Computed values

HISS run on CaCd4Zn2 (I4/mmm) finished: calculated bandgap energy = 0.00 eV
HISS run on Sr5CaGa4As8 (strontium calcium gallium arsenide) (C2) finished: calculated bandgap energy = 1.63 eV